At the DFT (LDA) level, ordered W₀.₅Mo₀.₅Al (space group No. 6) (remark: doubtful) shows a Fermi velocity averaged over the Fermi surface of 4.846 10⁵ m/s.
According to r²SCAN+SOC, AlCuHf₂ (space group No. 47) has a V/N of 17.5 Å³ per atom.
According to HISS+SOC, Zr₂Y (space group No. 166) has a calculated energy band gap of 0.00 eV.
According to SevenNet-l3i5 (machine-learned potential), K2AgOI (space group P4/mmm) has a shear modulus (VRH average) of 12.36 GPa, an E_VRH of 31.30 GPa, a stiffness matrix element C11 of 29.90 GPa, a stiffness matrix element C12 of 8.08 GPa, a stiffness matrix element C13 of 14.47 GPa and a stiffness matrix element C33 of 98.81 GPa.